Ag4FeHf5 (space group P4/mmm) was studied in HSE06 (remark: doubtful: the cell isn't fully relaxed), where its D(E) averaged from about 0.2 eV below to about 0.2 eV above EF equals 0.671 states/eV per atom, its spin polarization ratio near the Fermi energy equals 5.65 % and its maximum local spin moment equals 2.219 Bohr magnetons.
Within PBEsol+SOC, BrCrI2 (space group Amm2) (remark: not the ground state; doubtful: it includes the strain energy of another functional's geometry) is found to have an energy per atom referenced to the Ama2 structure of -1.48 meV atom⁻¹.
Within r2SCAN+D3(BJ), BiGaSe2Te (space group P3m1) ((0001)-plane biaxial strain: +0.8%) is found to have a volume per atom of 27.1 Å3/atom.
Zr5Al2C3 (space group R-3m) was studied in r2SCAN+D3(BJ)-ATM, where its theoretical VBM–CBM gap equals 0.00 eV.
Pb2P2O7 (lead pyrophosphate) (space group C2/m) was studied in LC-ωPBE, where its optical absorption threshold at 10 per micron equals 10.41 eV, its reflectance at 589 nm equals 5.356 %, its refractive index at 589 nm equals 1.602, its extinction coefficient at 589 nm equals 0.000, its refractive index at 193 nm equals 1.698 and its extinction coefficient at 193 nm equals 0.000.
Within PET-OMat-S (machine-learned potential), CdCs2HSb (space group P21/m) is found to have a volume per atom of 40.5 Å3/atom.
Within GW (G0W0 from r2SCAN), MnNa2Se4Si (space group P-4) (under biaxial strain of +1% in the (100) plane, other dimensions fixed) is found to have a theoretical direct band gap of 3.158 eV.
Within PBEsol+DMFT, LaNiO3 (space group R-3c) (uniaxially strained by +2.4% along [1-100]) is found to have a long-time d-shell moment in the paramagnet (maximum over sites) of 0.551 Bohr magnetons, a maximum equal-time d-shell moment of 1.348 Bohr magnetons and an effective mass enhancement of 2.644.